Computed values

compound; system; theory; remark; infrared intensity (per cell, field normal to the surface) [km/mol]
α-quartz SiO₂(0001) surface with 9.7 geminal silanols/nm²; "band of the O-H stretch of hydrogen-bonded OH bonded to Si (the higher in wavenumber of 2 such; one mode per cell) at the reacting site before the step O-H* + SiMe3(NMe2) → O-SiMe3* + HNMe2, 1.4 nm² cell"; PBEsol; not checked against measurements; 0.0
bare Si(111)-2×2 with adatoms; band of the umbrella of GeH3 bonded to Si (2 modes per cell) at the reacting site after the step Ge2H6(g) → GeH3* + GeH3* (at an adatom and the nearest rest atom (bare Si and bare Si)), 1.5 nm² cell; PBEsol; "not checked against measurements; the product may have lower forms"; 180